DFT results

Task: estimate the r2SCAN molecular dynamics result for the recoil ejection of WCl2 from the surface of Cl/W(110) at a coverage of 7.1 atoms/nm² (WCl2 kicked as a unit along the outward surface normal, shared ligands included, bound by 10 W-W and 4 Cl-W bonds, W 1.93 Å below the topmost atom, 0.85 nm² supercell, T = 0 K, one 11.87 eV recoil trajectory).
Answer: WCl2 kinetic energy perpendicular to the surface at 17.2 fs 10.29 eV, WCl2 kinetic energy perpendicular to the surface at 36.1 fs 8.09 eV, WCl2 kinetic energy perpendicular to the surface at 60.17 fs 5.81 eV, WCl2 kinetic energy perpendicular to the surface at 84.88 fs 4.36 eV, WCl2 kinetic energy perpendicular to the surface at 114.19 fs 2.88 eV and WCl2 kinetic energy perpendicular to the surface at 154.38 fs 1.56 eV